Simulation summary

At the r2SCAN+U level, Ca2CrTaO6 (P21/c, monoclinic) (at a temperature of 600 K) shows a lattice thermal conductivity (a) of 3.6 W/(m K), a lattice thermal conductivity (b) of 3.3 W/(m K) and a lattice thermal conductivity (c) of 3.6 W/(m K).
According to r2SCAN, BaSc2F8 (C2/m, monoclinic) (at a temperature of 300 K) has a lattice thermal conductivity of 3.2 W/(m K), an isotopically pure lattice thermal conductivity of 3.2 W/(m K), a lattice thermal conductivity in 100 nm grains of 2.7 W/(m K), a lattice thermal diffusivity of 1.1 mm²/s, an isochoric heat capacity of 2.87 MJ/(m³ K) and a heat capacity weighted anharmonic linewidth percent of frequency of 4.1.